First-principles data

With GW (G0W0 from HSE06), we obtain for tetragonal Ba<sub>2</sub>HfGeO<sub>6</sub> (space group P4/mmm) a computed smallest direct gap of 5.602 eV and a median optical transition energy of 12.07 eV. With hybrid DFT (HSE06), we obtain for InGaWO6 (space group P-31c) (-0.5% uniaxial strain along [0001]) a computed smallest direct gap of 4.294 eV, a strain energy E<sub>s</sub> of 0.190 meV/atom and an axial stress under uniaxial loading (tensile positive) of -0.842 GPa. With hybrid DFT (HSE06), we obtain for orthorhombic BaIn<sub>2</sub>B<sub>2</sub>O<sub>7</sub> (space group Cmcm) (in the BaGa<sub>2</sub>B<sub>2</sub>O<sub>7</sub> lattice) a computed smallest direct gap of 4.783 eV. Calculations on Cs2Li2HfS4 (space group C222) with r2SCANh yield a computed smallest direct gap of 4.514 eV. Calculations on tetragonal Ba<sub>4</sub>Ti<sub>3</sub>O<sub>10</sub> (space group I4/mmm) with hybrid DFT (HSE06) yield a computed smallest direct gap of 3.314 eV. With r2SCAN0, we obtain for hexagonal CsSnSb (space group P6<sub>3</sub>mc) a computed smallest direct gap of 1.240 eV. With DFT-LDA, we obtain for trigonal Hg<sub>3</sub>SiS<sub>2</sub>F<sub>6</sub> (space group P-3m1) a computed smallest direct gap of 2.972 eV. With DFT (PBEsol), we obtain for orthorhombic Y<sub>2</sub>ScAlN<sub>4</sub> (space group Cmmm) a computed smallest direct gap of 0.301 eV.